Calculated properties

compound & space group & system & method & remark & result \\
\hline
PtAl$_2$ & Fm-3m & isolated 0.63 nm thick (110) slab, 3-atomic-layer-thick film & RPBE on rescaled r2SCAN geometries & this method missed its lab check on elements' work functions & work function 4.40 eV \\
Si & Fd-3m & Hf on Si's site at the perfect screw dislocation, Burgers vector 1/2⟨110⟩, line along ⟨110⟩, core structure: glide set, reconstructed with a double period, one defect per 15.4 Å of line & HSE06 on r2SCAN geometries & the same calculation in r2SCAN missed its lab check & binding energy to the dislocation (positive if they attract, charge 0) 1.72 eV \\
amorphous oxide of In and Ga in the atomic ratio 2:1 & - & O atom (bonded to 4 In; 3.85 Å from the defect) at an O vacancy holding two H (charge 0; as two H on metals; the missing O was bonded to 1 In and 2 Ga; nearest metals Ga at 2.0 Å, Ga at 2.1 Å, In at 2.4 Å, In at 2.9 Å and Ga at 3.6 Å) & DFT (r2SCAN) & not checked against measurements; a learned potential made the glass; with the core hole its sign may differ & initial-state O 1s binding-energy shift (relative to its element's mean in the defect-free film) 0.01 eV; initial-state O 1s binding-energy shift (relative to the same atom without the defect) 0.00 eV \\
gaseous Sn(OEt)4⁺ & - & doublet, rearranged, cation of: tetraethoxotin & ωB97X-D3(BJ) & - & zero-point energy 7.651 eV \\
initially adsorbate-free W(110) slab with H added at an areal density of 3.5 nm⁻² & - & recoil ejection of WH from the surface, kick along the outward normal to the group WH as a whole with ligands that it shared with its neighbours, which has 10 W-W and 2 H-W bonds to the surface and whose W lies 1.06 Å below the highest atom, 0.85 nm² cell at 0 K & PBEsol on r2SCAN geometries & the same calculation in r2SCAN missed its lab check on differences between elements' cohesive energies & frozen-atom removal energy (to take neutral WH far away with every atom frozen) 12.27 eV \\
gaseous Mn(NH2)(CO)3 & - & name: amidotricarbonylmanganese & PBE0-D3(BJ)//ωB97X-D3(BJ) & not checked against measurements; a ground state's spin is unsure & adiabatic ionization energy 7.13 eV \\
amorphous LaAlO$_3$ network & - & one Kr atom, at rest in the lowest-energy site of one cell, centered 2.18 Å from the nearest atom of the pristine glass, shortest contact Kr–O 2.83 Å & r2SCAN+rVV10 & a learned potential made the glass; bonds of the glass change; the energy may include a settling of the glass & Bader charge of Kr -0.01 e; largest displacement of an atom of the glass 1.25 Å; strain energy of the glass 1.01 eV \\
TaC & Fm-3m & tensile loading in the [110] direction, uniaxial stress state & DFT (r2SCAN) & not checked against measurements; approximate; only a few wavevectors were tested & true stress at the first instability (by a soft phonon) 32.6 GPa; engineering tensile strain at the first instability 7.6 % \\
the aqueous oxidation of the Si-Si bond of Si(OH)3-Si(OH)3 (a cluster model of silicon) by H2O2 & - & 3 further explicit waters, etchant at 1 mol/L, multistep oxidation & ωB97M-V/SMD//B3LYP-D4 & this method missed its lab check & Gibbs energy barrier at 25 °C (largest rise from the reactants or any minimum reached first) 88.0 kJ/mol; log10 of the Eyring rate per bond in s⁻¹ (25 °C, 1 mol/L of etchant) -2.6; log10 of the second-order Eyring rate constant per bond in L mol⁻¹ s⁻¹ (25 °C, dilute limit) -2.6 \\
cubic (zinc-blende) ZnS(110) with H$_2$S adsorbed two-thirds molecularly and one-third dissociatively as SH and H, at one molecule per surface Zn site & - & band of the scissor of SH2 bonded to Zn (3 modes per cell) at the reacting site before the step S-H* + HfCl4 → S-HfCl3* + HCl, 1.2 nm² surface cell & DFT-PBEsol & not checked against measurements; rough, from few k-points & infrared intensity (per cell, summed over both in-plane directions) 310 km/mol \\
IrSi & Pnma & Ti diffusion by exchange with a vacancy, Ir-site species + V_Ir pair, cell setting with b < a < c & optB86b-vdW on r2SCAN geometries & not checked against measurements & solute-vacancy binding energy (positive if they attract) 0.23 eV \\
α-quartz SiO$_2$ & P3$_2$21 & substitutional Na on the Si site ($\mathrm{Na_{Si}}$), Δμ$_i$ = 0 for all elements, relative to the elemental phases & hybrid DFT (HSE06) & not checked against measurements & formation energy with Fermi level at valence band top (charge 0) 11.58 eV \\